First-principles data

compound & symmetry & observed & functional & result \\
\hline
Bi2ICl & C2/m & - & r²SCAN+rVV10 & density 6.81 g/cm³; energy above competing phases 19 meV/atom; cohesive energy 2.50 eV/atom \\
sudburyite (palladium antimonide) & P6$_{3}$/mmc & density = 9.37 g/cm³ (sudburyite) & r2SCAN meta-GGA & density 9.19 g/cm³; energy above competing phases -33 meV/atom; cohesive energy 3.75 eV/atom; states at Fermi level 0.41 per eV per atom \\
NaY(CO$_{3}$)$_{2}$ (sodium yttrium carbonate) & Pmc2$_{1}$ & - & r2SCAN meta-GGA & density 3.43 g/cm³; energy above competing phases 13 meV/atom; cohesive energy 6.02 eV/atom \\
BiSe2 & C2/m & - & r²SCAN+rVV10 & density 7.27 g/cm³; energy above competing phases 41 meV/atom; cohesive energy 2.97 eV/atom \\
Pt4Zn2Si & P4/mmm & - & r2SCAN meta-GGA & density 15.07 g/cm³; energy above competing phases 46 meV/atom; cohesive energy 4.98 eV/atom; states at Fermi level 0.22 per eV per atom \\
PtBa$_{2}$Ge$_{3}$ & Imm2 & - & r2SCAN meta-GGA & density 7.12 g/cm³; energy above competing phases 119 meV/atom; cohesive energy 4.27 eV/atom; states at Fermi level 0.67 per eV per atom \\
BaLi$_{2}$Na$_{2}$P$_{2}$ & R$\bar{3}$m & - & r²SCAN+rVV10 & density 2.78 g/cm³; cohesive energy 2.93 eV/atom \\
Na2LiAlF6 & R3 & - & r²SCAN+rVV10 & density 2.93 g/cm³; energy above competing phases 33 meV/atom; cohesive energy 4.73 eV/atom \\
Al$_{3}$PdLa$_{3}$Ge$_{2}$ & P$\bar{6}$2m & - & r2SCAN meta-GGA & density 6.05 g/cm³; cohesive energy 4.63 eV/atom; states at Fermi level 0.457 per eV per atom \\
SrSc$_{2}$O$_{4}$ (strontium scandate) & Pnma & density = 4.59 g/cm³ & r2SCAN meta-GGA & density 4.60 g/cm³; energy above competing phases -42 meV/atom; cohesive energy 6.68 eV/atom \\
AgBr (silver(I) bromide) & Cmcm & AgBr (Fm-3m): cohesive energy = 119 kcal/mol, or 2.58 eV per atom (six-coordinate structure); AgBr (cubic, Fm-3m): density = 6473 kg/m³, or 6.473 g/cm³ (293 K) & r2SCAN meta-GGA & density 6.71 g/cm³; energy above competing phases 47 meV/atom; cohesive energy 2.51 eV/atom \\
CsAlSe$_{2}$O$_{8}$ & P$\bar{3}$ & - & r2SCAN meta-GGA & density 3.86 g/cm³; energy above competing phases -48 meV/atom; cohesive energy 4.18 eV/atom \\